First-principles data

Within LAK on r2SCAN geometries, a Ga atom (bonded to 5 O; to 4 O without the defect; 3.67 Å from the defect) at an O vacancy holding one H (charge +1; as H on metal; the missing O was bonded to 1 In and 2 Ga; nearest metals Ga at 1.8 Å, In at 2.3 Å, Ga at 3.0 Å, Ga at 3.6 Å and Ga at 3.7 Å) in indium gallium oxide (amorphous, 1 In per 5 Ga) (remark: such values missed their lab check; a learned potential made the glass; includes a lasting rearrangement of the glass) is found to have a C_Q(⁷¹Ga) of -13.6 MHz.